Task: estimate the PET-MAD-S 1.6+D3(BJ) (machine-learned potential) result for Ba<sub>3</sub>O<sub>7</sub>Ti<sub>2</sub> (space group Imm2) (-3% biaxial strain in the (010) plane).
Answer: energy relative to the unstrained cell 19.62 meV/atom and mean in-plane stress, positive in tension -8.492 GPa

Q: What does PET-OMAD-S (machine-learned potential) give for ordered Sr<sub>0.5</sub>Ca<sub>0.5</sub>MgCu<sub>2</sub> (space group P4/mmm) (-2% uniaxial strain along [100])?
A: The energy relative to the unstrained cell is 0.781 meV/atom and the uniaxial stress, positive in tension is -0.603 GPa.

Q: What does MACE-MPA-0+D3(BJ) (machine-learned potential) give for ordered In<sub>0.5</sub>Ga<sub>1.5</sub>Al<sub>2</sub>NP<sub>3</sub> (space group Cm) (+2.4% shear strain between [100] and [010])?
A: The energy relative to the unstrained cell is 1.014 meV/atom and the shear stress is 0.728 GPa.

Q: What does PET-OMat-S+D3(BJ) (machine-learned potential) give for CdS<sub>6</sub>Zn<sub>5</sub> (space group R3) (+1.5% uniaxial strain along [11-20])?
A: The energy relative to the unstrained cell is 1.179 meV/atom and the uniaxial stress, positive in tension is 1.223 GPa.

Task: estimate the DFT (PBEsol) result for BaCo<sub>2</sub>Si (space group P6<sub>3</sub>/mmc) (-1.2% biaxial strain in the (0001) plane).
Answer: energy relative to the unstrained cell 4.368 meV/atom and mean in-plane stress, positive in tension -3.186 GPa

Task: estimate the MACE-MPA-0 (machine-learned potential) result for cubic perovskite F<sub>3</sub>NiTl (+1% biaxial strain in the (110) plane).
Answer: energy relative to the unstrained cell 1.085 meV/atom and mean in-plane stress, positive in tension 1.208 GPa

Q: What does DFT (PBEsol) give for BaLaO<sub>6</sub>SrTa (space group Cm) (-1.5% uniaxial strain along [001])?
A: The energy relative to the unstrained cell is 1.902 meV/atom and the uniaxial stress, positive in tension is -2.529 GPa.

Q: What does PET-OMAD-S (machine-learned potential) give for perovskite BiInO<sub>3</sub> (space group Pna2<sub>1</sub>) (+0.8% uniaxial strain along [010])?
A: The energy relative to the unstrained cell is 0.322 meV/atom and the uniaxial stress, positive in tension is 0.956 GPa.

Q: What does EAM (force field) give for Co<sub>5</sub>Cu<sub>3</sub> (space group R-3m) (+1.5% biaxial strain in the (0001) plane)?
A: The energy relative to the unstrained cell is 4.801 meV/atom and the mean in-plane stress, positive in tension is 4.272 GPa.

Q: What does MACE-MPA-0 (machine-learned potential) give for BCo<sub>6</sub>Hf<sub>2</sub> (space group Fm-3m) (+0.75% biaxial strain in the (001) plane)?
A: The energy relative to the unstrained cell is 1.101 meV/atom and the mean in-plane stress, positive in tension is 1.923 GPa.

Q: What does DFT (r2SCAN) give for Li2PbSnS2Se2 (space group P2) (+1.5% biaxial strain in the (001) plane, other dimensions held)?
A: The energy relative to the unstrained cell is 1.985 meV/atom and the mean in-plane stress, positive in tension is 0.989 GPa.

Task: estimate the DFT (PBEsol) result for ordered Si<sub>0.5</sub>Sn<sub>0.5</sub> (space group P4<sub>1</sub>22) (+3.6% shear strain between [100] and [001]).
Answer: energy relative to the unstrained cell 4.014 meV/atom and shear stress 1.399 GPa

Q: What does PET-MAD-S 1.6+D3(BJ) (machine-learned potential) give for GeAsSe (space group Pnna) (+4.5% uniaxial strain along [100])?
A: The energy relative to the unstrained cell is 8.091 meV/atom and the uniaxial stress, positive in tension is 2.330 GPa.

Task: estimate the MACE-MPA-0 (machine-learned potential) result for Ir<sub>4</sub>Nb<sub>5</sub>Pd (space group P4/mmm) (+2% uniaxial strain along [001]).
Answer: energy relative to the unstrained cell 6.014 meV/atom and uniaxial stress, positive in tension 5.864 GPa

Q: What does MEAM (force field) give for A15 PtV<sub>3</sub> (-3% uniaxial strain along [111])?
A: The energy relative to the unstrained cell is 4.952 meV/atom and the uniaxial stress, positive in tension is -3.853 GPa.

Q: What does r2SCAN+rVV10 give for N<sub>2</sub>O<sub>5</sub>Zr<sub>4</sub> (space group I4cm) (+1% biaxial strain in the (110) plane)?
A: The energy relative to the unstrained cell is 2.988 meV/atom and the mean in-plane stress, positive in tension is 3.942 GPa.